First-principles data

rhombohedral CaAuZn$_{2}$ [R3m] | PBEsol | lowest q = 0 optical phonon frequency ν$_{opt}$ (minus sign if imaginary) 40.22 cm^-1 | basal-plane resistivity due to electron-phonon scattering at 300 K 19.11 μΩ cm | c-axis electron-phonon resistivity at 300 K 51.69 μΩ cm | electron-phonon coupling constant λ 0.912 | 300 K electron mean free path 4.499 nm
orthorhombic GaAl$_{2}$N$_{3}$ [Imm2], P = 6 GPa | r2SCAN | lattice constant a 3.093 Å | b 9.278 Å | c-axis lattice parameter 4.369 Å | theoretical density 4.389 g cm⁻³ | average nearest-neighbour interatomic distance 1.879 Å | d$_{min}$(N–first shell) 1.867 Å
zinc-blende GaN [F-43m], -2.4% biaxial strain in the (001) plane, other dimensions held | Stillinger-Weber (force field) | strain energy 19.93 meV/atom | average in-plane stress (tensile positive) -12.15 GPa
tetragonal FeRh$_{2}$Sb [I4/mmm] | r2SCAN | V/N 15 Å3/atom
tetragonal ZnIn$_{2}$ZrN$_{4}$ [I$\bar{4}$], in the ZnSc$_{2}$ZrN$_{4}$ lattice | HSE06 | lowest q = 0 optical phonon frequency ν$_{opt}$ (minus sign if imaginary) 135.1 cm^-1
orthorhombic Sn$_{2}$Pb$_{3}$Si$_{3}$ [Cmm2], (001) in-plane biaxial strain of -0.5% | PET-MAD-S 1.6 (machine-learned potential) | V/N 31 Å3/atom
monoclinic Cu$_{2}$ZnSnSe$_{3}$S [Cm] | HSE06 | ΔE$_{mix}$ vs. P$\bar{4}$2m Cu$_{2}$ZnSnS$_{4}$ and P$\bar{4}$2m Cu$_{2}$ZnSnSe$_{4}$ 4.461 meV/atom
Co3Ir [P-6m2] | HSE06 (remark: doubtful: the cells may be in different spin or electronic states, so their differences needn't come from the stated change) | DOS near E$_{F}$ (about ±0.4 eV) 0.401 states/eV per atom | degree of spin polarisation around E$_{F}$ -21.85 % | maximum local spin moment 2.299 μ_B